Simulation summary

## Ba2PtSe (R-3m)
r²SCAN results
bulk modulus: 39 GPa

## Yb2ScTaO6 (R3)
r²SCAN results
bulk modulus: 152 GPa

## ZrCoAl5 (P4/mmm)
r²SCAN results
bulk modulus: 121 GPa

## Sc2TcSi2 (P4/mbm)
r²SCAN results
bulk modulus: 140 GPa

## NbV5Ni4Si2 (Imma)
r²SCAN results
bulk modulus: 185 GPa

## Ba4PtO6 (R-3c)
r²SCAN results
bulk modulus: 86 GPa

## CeNbO4 (I41/amd)
r²SCAN results
bulk modulus: 118 GPa

## Cu5Ge (C2/m)
r²SCAN results
bulk modulus: 148 GPa